First-principles data

formula & symmetry & case & functional & remark & E_ads per Cl atom (vs. ½ Cl2, negative = exothermic, ZPE excluded) [eV] \\
\hline
hexagonal WC & P-6m2 & freestanding 1.28 nm (0001) film, 9 atomic layers, W-terminated on both sides, ordered Cl adlayer of 6.8 atoms/nm² on the top surface & PBEsol on rescaled r2SCAN geometries & not checked against measurements; the adsorbed atoms are so close that they probably repel and overlap & -2.69 \\